r2SCAN meta-GGA gives CdHg3Te4 (#160) a Voigt–Reuss–Hill shear modulus of 13.72 GPa, an E_Hill of 36.95 GPa, a C11 of 62.82 GPa, a C12 of 31.14 GPa, a C13 of 26.65 GPa and a C33 of 66.74 GPa. MACE-MPA-0 (machine-learned potential) gives Ti3Nb2V2 (#12) a Voigt–Reuss–Hill shear modulus of 18.84 GPa, an E_Hill of 53.65 GPa, a polycrystalline Poisson's ratio ν (Hill average) of 0.424, a polycrystalline longitudinal sound velocity of 4.767 km/s, a polycrystalline shear wave velocity of 1.736 km/s and a Debye temperature Θ_D from the average sound velocity of 231.2 K. PET-OMAD-S (machine-learned potential) predicts that TiNb15 (#221) has a Voigt–Reuss–Hill shear modulus of 20.03 GPa, an E_Hill of 57.41 GPa, a C11 of 188.9 GPa, a C12 of 120.3 GPa, a C44 of 13.74 GPa and a polycrystalline Poisson's ratio ν (Hill average) of 0.433. PET-MAD-S 1.6 (machine-learned potential) predicts that Cd4S2SeTe (#156) has a Voigt–Reuss–Hill shear modulus of 15.79 GPa, an E_Hill of 42.86 GPa, a C11 of 72.84 GPa, a C12 of 40.50 GPa, a C13 of 36.63 GPa and a C33 of 78.68 GPa. PET-OMat-S (machine-learned potential) predicts that ZrHf2N (#129) has a Voigt–Reuss–Hill shear modulus of 68.63 GPa, an E_Hill of 174.4 GPa, a C11 of 233.7 GPa, a C12 of 90.50 GPa, a C13 of 94.64 GPa and a C33 of 144.6 GPa. r2SCAN meta-GGA gives RuCo2NiSi2 (#156) (remark: doubtful) a Voigt–Reuss–Hill shear modulus of 61.65 GPa, an E_Hill of 170.1 GPa, a C11 of 363.1 GPa, a C12 of 199.6 GPa, a C13 of 139.8 GPa and a C33 of 425.9 GPa. MACE-MPA-0 (machine-learned potential) predicts that PtNiCu3Al5 (P4mm) has a Voigt–Reuss–Hill shear modulus of 27.54 GPa, an E_Hill of 77.67 GPa, a C11 of 147.4 GPa, a C12 of 141.0 GPa, a C13 of 142.4 GPa and a C33 of 150.1 GPa. DFT (PBEsol) predicts that Cs2ThBr6 (Fm-3m) has a Voigt–Reuss–Hill shear modulus of 5.12 GPa, an E_Hill of 13.18 GPa, a C11 of 15.48 GPa, a C12 of 7.64 GPa and a C44 of 6.13 GPa. r2SCAN meta-GGA gives SrMoTeO6 (#149) (lattice fixed to that of SrMnTeO6) a Voigt–Reuss–Hill shear modulus of 32.48 GPa, an E_Hill of 90.47 GPa, a C11 of 245.6 GPa, a C12 of 185.3 GPa and a C13 of 90.85 GPa. BEEF-vdW predicts that murdochite-type Mg6MnO8 has a Voigt–Reuss–Hill shear modulus of 101.0 GPa, an E_Hill of 243.1 GPa, a C11 of 247.5 GPa, a C12 of 81.25 GPa, a C44 of 115.0 GPa and a largest local magnetic moment (spin contribution) of 2.816 μB. MACE-MPA-0 (machine-learned potential) gives Mn7S2Te5 (R3m) a Voigt–Reuss–Hill shear modulus of 14.39 GPa, an E_Hill of 38.03 GPa, a C11 of 55.52 GPa, a C12 of 24.80 GPa, a C13 of 22.76 GPa and a C33 of 68.19 GPa. PET-OMat-S (machine-learned potential) predicts that FeGeAl (I4mm) has a Voigt–Reuss–Hill shear modulus of 71.83 GPa, an E_Hill of 182.1 GPa, a C11 of 192.8 GPa, a C12 of 118.6 GPa, a C13 of 93.23 GPa and a C33 of 183.8 GPa. MACE-MPA-0 (machine-learned potential) predicts that RbCoO6Cl (#149) has a Voigt–Reuss–Hill shear modulus of 24.97 GPa, an E_Hill of 65.65 GPa, a C11 of 168.9 GPa, a C12 of 84.81 GPa, a C13 of 15.58 GPa and a C33 of 61.00 GPa. MACE-MPA-0 (machine-learned potential) gives TiMnFePt (#47) (remark: doubtful: it relaxed to a cell whose proportions differ from the given one's by over 8%) a Voigt–Reuss–Hill shear modulus of 70.19 GPa, an E_Hill of 185.1 GPa, a polycrystalline Poisson's ratio ν (Hill average) of 0.319, a polycrystalline longitudinal sound velocity of 5.000 km/s, a polycrystalline shear wave velocity of 2.579 km/s and a Debye temperature Θ_D from the average sound velocity of 357.4 K. vdW-DF2 gives LaH2I (#166) a Voigt–Reuss–Hill shear modulus of 15.98 GPa, an E_Hill of 40.34 GPa, a C11 of 84.71 GPa, a C12 of 24.32 GPa and a C13 of 7.71 GPa. PET-OMAD-S (machine-learned potential) gives SrCuZnAs2 (#22) (F222-type ordering) a Voigt–Reuss–Hill shear modulus of 23.34 GPa, an E_Hill of 62.19 GPa, an ω_max(Γ) of the simulation cell of 208.2 cm^-1, a relative energy vs. I-4m2 ordering of 0.159 meV/atom, a polycrystalline Poisson's ratio ν (Hill average) of 0.332 and a polycrystalline longitudinal sound velocity of 3.880 km/s. SevenNet-l3i5 (machine-learned potential) gives TaRhGa (#62) a Voigt–Reuss–Hill shear modulus of 38.86 GPa, an E_Hill of 109.5 GPa, a polycrystalline Poisson's ratio ν (Hill average) of 0.409, a polycrystalline longitudinal sound velocity of 4.493 km/s, a polycrystalline shear wave velocity of 1.766 km/s and a Debye temperature Θ_D from the average sound velocity of 237.9 K. SevenNet-l3i5 (machine-learned potential) predicts that CaCoGe (#129) (remark: doubtful: it relaxed to a cell whose proportions differ from the given one's by over 8%) has a Voigt–Reuss–Hill shear modulus of 19.09 GPa, an E_Hill of 46.52 GPa, a C11 of 98.87 GPa, a C12 of 30.38 GPa, a C13 of 17.78 GPa and a C33 of 16.66 GPa. DFT (PBEsol) gives KUF6 (R-3) a Voigt–Reuss–Hill shear modulus of 7.11 GPa, an E_Hill of 18.18 GPa, a C11 of 32.25 GPa, a C12 of 13.68 GPa, a C13 of 3.44 GPa and a C33 of 22.70 GPa. PET-OMAD-S (machine-learned potential) predicts that Y3Ga2PbGe (#8) has a Voigt–Reuss–Hill shear modulus of 34.60 GPa, an E_Hill of 88.47 GPa, a polycrystalline Poisson's ratio ν (Hill average) of 0.278, a polycrystalline longitudinal sound velocity of 3.999 km/s, a polycrystalline shear wave velocity of 2.216 km/s and a Debye temperature Θ_D from the average sound velocity of 258.1 K. MACE-MPA-0 (machine-learned potential) gives Sc5AsTe4 (#71) a Voigt–Reuss–Hill shear modulus of 29.68 GPa, an E_Hill of 76.90 GPa, a polycrystalline Poisson's ratio ν (Hill average) of 0.295, a polycrystalline longitudinal sound velocity of 4.324 km/s, a polycrystalline shear wave velocity of 2.330 km/s and a Debye temperature Θ_D from the average sound velocity of 266.2 K. PET-MAD-S 1.6+D3(BJ) (machine-learned potential) predicts that RbPbAs (#186) has a Voigt–Reuss–Hill shear modulus of 14.07 GPa, an E_Hill of 35.44 GPa, a C11 of 40.80 GPa, a C12 of 17.54 GPa, a C13 of 16.17 GPa and a C33 of 40.07 GPa. PET-OMat-S (machine-learned potential) gives HfTiO4 (#65) a Voigt–Reuss–Hill shear modulus of 102.3 GPa, an E_Hill of 264.4 GPa, a polycrystalline Poisson's ratio ν (Hill average) of 0.292, a polycrystalline longitudinal sound velocity of 7.121 km/s, a polycrystalline shear wave velocity of 3.857 km/s and a Debye temperature Θ_D from the average sound velocity of 564.7 K. PET-OMat-S (machine-learned potential) gives Ag2HgGeSe2Te2 (P1) (P1 order with 50% unlike pairs) a Voigt–Reuss–Hill shear modulus of 8.22 GPa, an E_Hill of 22.49 GPa, an ω_max(Γ) of the simulation cell of 233.0 cm^-1, a relative energy vs. C2 ordering of 49.13 meV/atom, a polycrystalline Poisson's ratio ν (Hill average) of 0.368 and a polycrystalline longitudinal sound velocity of 2.557 km/s. MACE-MPA-0 (machine-learned potential) gives YCo2Al2 (#139) a Voigt–Reuss–Hill shear modulus of 46.43 GPa, an E_Hill of 122.8 GPa, a C11 of 169.4 GPa, a C12 of 74.75 GPa, a C13 of 93.43 GPa and a C33 of 175.8 GPa. MACE-MPA-0 (machine-learned potential) predicts that ScPt2Cd (#123) (lattice fixed to that of ScPt2Zn) has a Voigt–Reuss–Hill shear modulus of 57.75 GPa, an E_Hill of 159.9 GPa, a C11 of 258.2 GPa, a C12 of 241.4 GPa, a C13 of 180.7 GPa and a C33 of 362.3 GPa. SevenNet-0 (machine-learned potential) gives V3Ru2 (#123) a Voigt–Reuss–Hill shear modulus of 57.27 GPa, an E_Hill of 158.3 GPa, a C11 of 304.5 GPa, a C12 of 195.3 GPa, a C13 of 191.7 GPa and a C33 of 257.4 GPa. PET-OMat-S (machine-learned potential) gives WCuNi6 (#123) a Voigt–Reuss–Hill shear modulus of 89.58 GPa, an E_Hill of 235.1 GPa, a C11 of 291.2 GPa, a C12 of 167.2 GPa, a C13 of 172.3 GPa and a C33 of 271.8 GPa. PET-OMat-S (machine-learned potential) predicts that SnPtS4 (#115) has a Voigt–Reuss–Hill shear modulus of 27.87 GPa, an E_Hill of 69.10 GPa, a C11 of 88.89 GPa, a C12 of 17.22 GPa, a C13 of 29.66 GPa and a C33 of 68.14 GPa. MACE-MPA-0 (machine-learned potential) gives CdHg2ZnTe4 (#160) a Voigt–Reuss–Hill shear modulus of 14.17 GPa, an E_Hill of 37.60 GPa, a C11 of 58.85 GPa, a C12 of 26.65 GPa, a C13 of 22.05 GPa and a C33 of 66.85 GPa. MACE-MPA-0 (machine-learned potential) gives Be2Ge2PSbAs2 (Pm) (P1 order with 50% unlike pairs) a Voigt–Reuss–Hill shear modulus of 35.83 GPa, an E_Hill of 92.19 GPa, an ω_max(Γ) of the simulation cell of 518.9 cm^-1, a polycrystalline Poisson's ratio ν (Hill average) of 0.287, a polycrystalline longitudinal sound velocity of 5.074 km/s and a polycrystalline shear wave velocity of 2.775 km/s. PET-OMat-S (machine-learned potential) gives Hf3FeCu (#69) a Voigt–Reuss–Hill shear modulus of 25.40 GPa, an E_Hill of 70.83 GPa, a polycrystalline Poisson's ratio ν (Hill average) of 0.394, a polycrystalline longitudinal sound velocity of 3.492 km/s, a polycrystalline shear wave velocity of 1.459 km/s and a Debye temperature Θ_D from the average sound velocity of 186.7 K.